First-principles data

Task: estimate the transition-state theory on rev-vdW-DF2//r²SCAN+rVV10 result for bis(cyclopentadienyl)dihydridomolybdenum adsorbed on bare Ru(0001) (1.01 nm² cell) (remark: this method missed its lab check on desorption; crowded by its periodic images; the adsorbed molecule has a nearly broken bond).
Answer: Arrhenius activation energy of molecular desorption (250 °C) 3.88 eV, log10 of the rate constant of molecular desorption in s⁻¹ (150 °C) -28.2, log10 of the rate constant of molecular desorption in s⁻¹ (250 °C) -19.3, log10 of the rate constant of molecular desorption in s⁻¹ (350 °C) -13.4 and log10 of the rate constant of molecular desorption in s⁻¹ (450 °C) -9.1